r²SCAN+rVV10 gives the reaction [C4H11O2Si]* + Mo(CO)6 → [C4H11O2Si]Mo(CO)5* + CO at a full inhibitor layer of butyltrihydroxysilane (bound by Si(nBu)(OH)3 + H* → SiC4H11O2* + H2O; 2.8 per nm²) on amorphous SiO2 with 4.1 OH per nm² (1.45 nm² cell) (remark: not checked against measurements; one patch of a glass that a learned potential made; the slab has a lower form) an energy of the adsorbed products relative to the separated reactants of 0.33 eV.